## ScAl7N8 (space group Cm), Fe on Sc's site, an ordered alloy
DFT-r2SCAN results
remark: this charge state isn't settled
QTAIM charge of the Fe atom with the defect in the +2 charge state: 1.56 e

## indium antimonide, Fe atom occupying an In lattice site (FeIn)
r²SCAN+rVV10 results
QTAIM charge of the Fe atom with the defect in the 0 charge state: 0.59 e

## ordered In0.75Al0.25As (space group P-43m, No. 215), Fe atom occupying an Al lattice site (FeAl), alloy with ordered site occupancies
r²SCAN+rVV10 results
QTAIM charge of the Fe atom with the defect in the 0 charge state: 0.86 e
QTAIM charge of the Fe atom with the defect in the -1 charge state: 0.75 e

## magnesium oxide, Fe atom occupying a Mg lattice site (FeMg)
DFT-r2SCAN results
QTAIM charge of the Fe atom with the defect in the +3 charge state: 1.96 e
QTAIM charge of the Fe atom with the defect in the +1 charge state: 1.81 e
QTAIM charge of the Fe atom with the defect in the 0 charge state: 1.35 e
QTAIM charge of the Fe atom with the defect in the -1 charge state: 0.73 e